DFT results

r2SCAN run on TiPtPd in Pnma, #62, neutral titanium-on-palladium antisite defect, 24-atom supercell, referenced to the pure elements finished: formation energy = 0.40 eV
revTPSS run on SrTeO4 in C2/c, neutral O vacancy (next to 1 Te), 24-atom cell, from the pure elements (remark: doubtful: it includes the strain energy of another functional's geometry) finished: formation energy = 1.42 eV
HSE06 run on Sn2Ge2Si3 in Cm, #8, neutral vacancy on the tin sublattice (next to 3 Si and 1 Sn), 42-atom supercell, referenced to the pure elements (remark: doubtful: it includes the strain energy of another functional's geometry) finished: formation energy = 1.40 eV
MS1 run on MgMnCr4Se8 in F-43m, #216, neutral magnesium self-interstitial, 28-atom supercell, referenced to the pure elements (remark: doubtful: it includes the strain energy of another functional's geometry) finished: formation energy = 0.97 eV
HSE06 run on SnBiSe in P3m1, #156, neutral vacancy on the bismuth sublattice (next to 3 Bi and 3 Se), 24-atom supercell, referenced to the pure elements (remark: doubtful: it includes the strain energy of another functional's geometry) finished: formation energy = 1.27 eV
SOGGA run on Pd3Au4AgSn8 in P-3m1, #164, neutral silver-on-gold antisite defect (next to 2 Pd and 6 Sn), 48-atom supercell, referenced to the pure elements (remark: doubtful: it includes the strain energy of another functional's geometry) finished: formation energy = 0.43 eV
LDA run on In5Ga3Te3Se5 in P1, neutral Se vacancy (site 1 of 5), 32-atom cell, from the pure elements (remark: doubtful: it includes the strain energy of another functional's geometry) finished: formation energy = 2.44 eV
MACE-MPA-0 (machine-learned potential) run on InGa4Al3N8 in Pm, #6, neutral vacancy on the gallium sublattice (site 4 of 4), 64-atom supercell, referenced to the pure elements finished: formation energy = 5.91 eV
r2SCAN run on Si7C5 in Pm, #6, neutral vacancy on the carbon sublattice (site 5 of 5), 24-atom supercell, C-rich conditions finished: formation energy = 1.63 eV
HSE06 run on Mo4NiCuAl10 in Pmmm, #47, neutral vacancy on the aluminum sublattice (next to 6 Al, 2 Cu and 4 Mo), 32-atom supercell, referenced to the pure elements (remark: doubtful: it includes the strain energy of another functional's geometry) finished: formation energy = 2.45 eV
PET-OMat-S (machine-learned potential) run on Nb3Cu in P4/nmm, #129, neutral vacancy on the niobium sublattice (next to 1 Cu and 13 Nb), 32-atom supercell, Cu-rich conditions finished: formation energy = 2.76 eV
HSE06+D3(BJ) run on Zr2PtS6 in P-3m1, neutral Zr-on-Pt antisite, 36-atom cell, from the pure elements (remark: doubtful: it includes the strain energy of another functional's geometry) finished: formation energy = -3.22 eV